First-principles data

[r2SCAN meta-GGA] Ti5AuGa2 in I4/mcm, recoil-free γ-ray resonance absorption by gold-197: nuclear quadrupole splitting of Au = 0.71 mm/s, V_zz(Au) = 6.59 ×10²¹ V/m², quadrupole asymmetry parameter for gold = 0.37
[r2SCAN meta-GGA] Ba3ZnIn in P21/c: V_zz(Zn) = 4.05 ×10²¹ V/m², quadrupole asymmetry parameter for zinc = 0.90, Zn quadrupolar coupling constant C_Q (absolute value) = 12.0 MHz, highest nuclear quadrupole resonance frequency of zinc = 3.22 MHz, V_zz(In) = 5.72 ×10²¹ V/m², quadrupole asymmetry parameter for indium = 0.99
[r2SCAN meta-GGA] PtCd2Ga in P63/mmc: V_zz(Pt) = -3.25 ×10²¹ V/m², quadrupole asymmetry parameter for platinum = 0.00
[r²SCAN + SOC] Ca2MnF6 in P42/mnm: magnetocrystalline anisotropy constant = -0.0053 MJ/m³, MCA energy = -0.0045 meV per magnetic atom
[r²SCAN + SOC] V2Pd2Pt in Cmmm: magnetocrystalline anisotropy constant = 0.074 MJ/m³, MCA energy = 0.017 meV per magnetic atom
[r²SCAN + SOC] VPt9Ga2 in P4/mmm: magnetocrystalline anisotropy constant = 1.16 MJ/m³, MCA energy = 1.3 meV per magnetic atom
[r²SCAN + SOC] Co2NiIr in P2/m: μ_orb of Ni (spins ∥ [0.45 0 1]) = 0.028 μB, μ_orb of Ir (spins ∥ [0.45 0 1]) = 0.074 μB, μ_orb of Ni (spins ∥ [1 0 −0.16]) = 0.046 μB, μ_orb of Ir (spins ∥ [1 0 −0.16]) = 0.079 μB
[HSE06 + SOC] Zn2InGaO5 in P63/mmc, mobile holes (h⁺): peak relaxation-time-normalized power factor at 300 K = 18 ×10¹⁰ W/(m K² s), peak relaxation-time-normalized power factor at 600 K = 44 ×10¹⁰ W/(m K² s), peak relaxation-time-normalized power factor at 900 K = 52 ×10¹⁰ W/(m K² s)
[r2SCAN meta-GGA] MgHfCoIr in F-43m, 193Ir Mössbauer spectrum: nuclear quadrupole splitting of Ir = -0.19 mm/s, V_zz(Ir) = -1.24 ×10²¹ V/m², quadrupole asymmetry parameter for iridium = 0.00
[r²SCAN + SOC] Mg5Te4Se in P3m1, holes: peak relaxation-time-normalized power factor at 300 K = 3.6 ×10¹⁰ W/(m K² s), peak relaxation-time-normalized power factor at 600 K = 11 ×10¹⁰ W/(m K² s), peak relaxation-time-normalized power factor at 900 K = 22 ×10¹⁰ W/(m K² s)
[r2SCAN meta-GGA] NdPt4In in F-43m: V_zz(Pt) = -30.3 ×10²¹ V/m², quadrupole asymmetry parameter for platinum = 0.00
[r2SCAN meta-GGA] CaScAu2 in P4/mmm: V_zz(Au) = -5.35 ×10²¹ V/m², quadrupole asymmetry parameter for gold = 0.00, Au quadrupolar coupling constant C_Q (absolute value) = 70.7 MHz, highest nuclear quadrupole resonance frequency of gold = 35.4 MHz